First-principles data

According to the study of adsorption in HSE06 (starting from r2SCAN's structures), the (20-1) surface of α-Ga4GeO8 (C2/m) (slab: large) has an adsorption energy of NH3 by HSE06 of -1.40 eV.